We ran r2SCAN+D3(BJ) on Hg3GeO4 (P1) (-0.75% biaxial strain in the (100) plane) (remark: doubtful) and found that its reciprocal of the direction-averaged inverse hole effective mass is 1.156 mₑ.

Experimentally, Al2SiO5 (andalusite, Pnnm) has a longitudinal speed of sound of 9.763 km/s (single crystal, Voigt average of single-crystal stiffnesses, Brillouin scattering). Experimentally, Al2SiO5 (sillimanite, Pnma) has a shear modulus of 92.86 GPa (single crystal, isotropic average), a Young's modulus of 235.9 GPa and a Poisson's ratio of 0.2705 (single crystal, isotropic average). When Al₂SiO₅ (No. 63) is calculated with r²SCAN, the reciprocal of the direction-averaged inverse hole effective mass is 2.047 mₑ, the polycrystalline shear modulus in the Voigt-Reuss-Hill approximation is 128.7 GPa, the E_VRH is 327.0 GPa, the VRH Poisson's ratio is 0.270 and the polycrystalline P-wave velocity is 10.57 km s⁻¹.

We ran HSE06 on KCdInCl₆ (No. 149) (same cell size and shape as RbCdInCl₆) (remark: doubtful) and found that its reciprocal of the direction-averaged inverse hole effective mass is 6.963 mₑ.

We ran PBEsol on Al4GaP5 (I-4) (on the lattice of Al4GaAs5) and found that its reciprocal of the direction-averaged inverse hole effective mass is 0.276 mₑ, its polycrystalline shear modulus in the Voigt-Reuss-Hill approximation is 43.83 GPa, its E_VRH is 102.1 GPa, its second-order elastic constant C11 is 102.0 GPa and its second-order elastic constant C12 is 21.63 GPa.

When pyrochlore-type La₂Zr₂O₇ (+2.4% (111) biaxial strain, out-of-plane dimension fixed) is calculated with PBEsol (remark: doubtful), the reciprocal of the direction-averaged inverse hole effective mass is 0.875 mₑ.

We ran PBEsol on spinel CdGa2O4 (Fd-3m) (at 4 GPa) and found that its reciprocal of the direction-averaged inverse hole effective mass is 1.454 mₑ, its polycrystalline shear modulus in the Voigt-Reuss-Hill approximation is 54.96 GPa, its E_VRH is 150.4 GPa, its second-order elastic constant C11 is 228.9 GPa and its second-order elastic constant C12 is 170.8 GPa.

We ran vdW-DF2 on Rb₄CuAgP₂ (No. 8) (remark: doubtful) and found that its reciprocal of the direction-averaged inverse hole effective mass is 1.720 mₑ.

When tetragonal scheelite BiVO₄ (No. 88) (+1.6% biaxial strain parallel to (001)) is calculated with r²SCAN, the reciprocal of the direction-averaged inverse hole effective mass is 1.136 mₑ, the ΔE vs. the undeformed cell is 4.468 meV/atom and the average of the two in-plane principal stresses (tension taken as positive) is 3.441 GPa.

When MgCu₂TiO₄ (No. 82) is calculated with PBEsol (remark: doubtful: the gap is so narrow that the bands may be inverted), the reciprocal of the direction-averaged inverse hole effective mass is 3.238 mₑ.

We ran LDA on C₆H₁₄N₄O₄Te₂ (No. 2) (remark: doubtful) and found that its reciprocal of the direction-averaged inverse hole effective mass is 1.404 mₑ.

When SbS2 (C2/m) (-3% biaxial strain in the (001) plane) is calculated with r2SCAN+D3(BJ), the reciprocal of the direction-averaged inverse hole effective mass is 0.441 mₑ, the ΔE vs. the undeformed cell is 13.46 meV/atom and the average of the two in-plane principal stresses (tension taken as positive) is -3.030 GPa.

When Rb₂TeBr₂Cl₂I₂ (No. 12) (under uniaxial strain of -4.5% in the [010] direction, other dimensions fixed) is calculated with PBEsol, the reciprocal of the direction-averaged inverse hole effective mass is 0.963 mₑ, the ΔE vs. the undeformed cell is 5.574 meV/atom and the uniaxial stress (+ tensile, − compressive) is -0.975 GPa.

We ran LDA on Pb4Se3Te (P4mm) (remark: doubtful: the gap is so narrow that the bands may be inverted) and found that its reciprocal of the direction-averaged inverse hole effective mass is 0.180 mₑ.

We ran mBJ on ilmenite-type MgGeO₃ and found that its reciprocal of the direction-averaged inverse hole effective mass is 2.347 mₑ.

When C₁₂H₁₂S₄ (No. 14) (under 2 GPa) is calculated with r2SCAN+D3(BJ), the reciprocal of the direction-averaged inverse hole effective mass is 0.701 mₑ.

We ran HSE06+D3 on C7Br5N (Pc) (remark: doubtful) and found that its reciprocal of the direction-averaged inverse hole effective mass is 2.345 mₑ.

We ran TASK on Ag₂In₂STe₃ (No. 5) and found that its reciprocal of the direction-averaged inverse hole effective mass is 0.290 mₑ.

When Fr2AsOF5 (I4mm) (-2.4% uniaxial strain along [110]) is calculated with MVS (remark: doubtful), the reciprocal of the direction-averaged inverse hole effective mass is 3.279 mₑ.

When CaBAsO₅ (No. 152) (same cell size and shape as CaBPO₅) is calculated with LAK (remark: doubtful), the reciprocal of the direction-averaged inverse hole effective mass is 1.368 mₑ.

When Sr₂NCl (No. 166) is calculated with PBEsol (remark: doubtful), the reciprocal of the direction-averaged inverse hole effective mass is 2.299 mₑ.

When Cs₂PbHgCl₆ (No. 225) (-3.6% strain applied along the [111] axis) is calculated with TASK, the reciprocal of the direction-averaged inverse hole effective mass is 0.497 mₑ.

When B₅AlN₄P₂ (No. 146) is calculated with PBEsol, the reciprocal of the direction-averaged inverse hole effective mass is 0.748 mₑ.

When C₁₀H₁₄O₄Pt (No. 2) (+1% biaxial strain parallel to (001)) is calculated with r2SCAN+rVV10 (remark: doubtful), the reciprocal of the direction-averaged inverse hole effective mass is 2.383 mₑ.

When BaO (No. 221) (same cell size and shape as SrO) is calculated with r²SCAN (remark: doubtful), the reciprocal of the direction-averaged inverse hole effective mass is 0.855 mₑ.